DFT-LDA predicts that F6 Hg1 Li1 Rb2 [No. 225] has an enthalpy of formation of -2.55 eV/atom.
r2SCAN meta-GGA gives Ba3 Po1 Se2 [No. 164] a directionally averaged hole effective mass (harmonic mean) of 0.560 m_0.
r2SCAN meta-GGA predicts that a neutral Fe-on-Ni antisite (next to 4 B, 1 Fe and 10 Ni) in FeNi3B2 [C2] (36-atom cell, from the pure elements) (remark: doubtful: it includes the strain energy of another functional's geometry) has an energy of formation of 0.41 eV.
DFT (PBEsol) predicts that Cu3 Si1 [No. 12] has a density of states N(E) averaged over approximately E_F ± 0.4 eV of 0.307 states/eV per atom.
r2SCAN meta-GGA predicts that the (100) surface of Zr2Al3 [Fdd2] (9.6 Å film) has a mean nearest-neighbor separation of 2.727 Å, a z_max − z_min of the slab's atomic positions of 8.490 Å and a minimum nearest-neighbour distance of 2.627 Å.
HSE06 hybrid DFT predicts that a substitutional Hg impurity at the Au site (5-fold site) in Al1 Au3 Sr2 Zn4 [No. 21] (substituted fraction x = 1/9) has a density of states N(E) averaged over approximately E_F ± 0.4 eV of 0.392 states/eV per atom.
DFT (PBEsol) gives the (0001) surface of Sn [P63/mmc] (15.1 Å film, hydrogen-capped) an E_vac − E_F of 4.46 eV.
r2SCAN+SOC predicts that Cd3Hg4STe6 [Cm] (remark: doubtful: it includes the strain energy of another functional's geometry) has an enthalpy of formation of -0.38 eV/atom.
r2SCAN+SOC predicts that a substitutional Li impurity at the Pd site (next to 10 Pd and 2 Sn) in Pd5 Sn1 [No. 155] (substituted fraction x = 1/20) (remark: doubtful: it includes the strain energy of another functional's geometry) has a substitution energy E_sub of -0.71 eV.
DFT (PBEsol) predicts that neutral Ge on the Cr site in Cr1 Ge1 V6 [No. 200] (vs. pure elements, 32 atoms/cell) has an energy of formation of -1.71 eV.
r2SCAN meta-GGA predicts that TiWP2 [P-3m1] has a density of states N(E) averaged over approximately E_F ± 0.4 eV of 0.445 states/eV per atom.
r2SCAN meta-GGA gives a thin film exposing the (001) face of Au1 Fe2 Pd8 (~12 Å thick, indexed on the ordered crystal's axes, outermost Pd replaced by Pt) an E_vac − E_F of 4.86 eV.
r2SCAN+rVV10 gives the (110) surface of Al1 Ir1 Sc2 [No. 123] (7.0 Å thick) (remark: doubtful: it includes the strain energy of another functional's geometry) a surface energy per unit area of 1.74 J/m^2.
r2SCAN+SOC predicts that the (101) surface of Cu4 Hf1 Y1 [No. 123] (9.3 Å thick) has an E_vac − E_F of 4.28 eV.
PBEsol+DMFT gives Ba1 Fe1 P2 Rh1 [No. 119] a largest long-lived d-shell local moment in the paramagnetic state of 0.179 μB, a maximum equal-time d-shell moment of 1.752 μB and a mass enhancement factor of 1.214.
SevenNet-0 (machine-learned potential) predicts that As4 Cu3 Mn1 Sr2 [No. 115] (remark: not the ground state) has a bulk modulus B_0 of 68 GPa.